We ran GGA-PBEsol on ZrMoN$_2$ in P$\bar{6}$m2, #187 (biaxial ε$_∥$ = +1%, (0001) plane) and found that its ε$_⊥$ (normal to the (0001) plane) is -0.559 %. We ran GGA-PBEsol on ZrCo$_6$Ge$_3$Si$_3$ in P$\bar{6}$m2, #187 (biaxial ε$_∥$ = +1%, (0001) plane) and found that its ε$_⊥$ (normal to the (0001) plane) is -0.533 %. When Zn$_2$NCl in R3m, #160 (biaxial ε$_∥$ = +1%, (0001) plane) is calculated with PBE+D3(BJ), the ε$_⊥$ (normal to the (0001) plane) is -0.554 %. When NbSSe in P-6m2 (+0.75% biaxial strain in the (0001) plane) is calculated with PBE+D3(BJ), the ε$_⊥$ (normal to the (0001) plane) is -0.323 %. We ran GGA-PBEsol on LaSb$_5$O$_{12}$ in R$\bar{3}$m, #166 (biaxial ε$_∥$ = +1.5%, (0001) plane) and found that its ε$_⊥$ (normal to the (0001) plane) is -0.964 %. We ran GGA-PBEsol on TaNbCo$_4$ in R$\bar{3}$m, #166 (biaxial ε$_∥$ = +1.5%, (0001) plane) and found that its ε$_⊥$ (normal to the (0001) plane) is -0.998 %. We ran GGA-PBEsol on SrCaMg$_4$ in P6$_3$mc, #186 (biaxial ε$_∥$ = -3%, (0001) plane) and found that its ε$_⊥$ (normal to the (0001) plane) is 2.386 %. We ran GGA-PBEsol on K$_3$B$_2$Nb$_3$O$_{12}$ in P31m, #157 (biaxial ε$_∥$ = +1.6%, (0001) plane) and found that its ε$_⊥$ (normal to the (0001) plane) is -1.350 %.